DFT results

Compound & Symmetry & Case & Functional & Minimum distance between the two nickel atoms [Å] \\
\hline
NiPt$_7$ & P4/mmm, tetragonal & long dopant–dopant distance & r²SCAN & 3.884 \\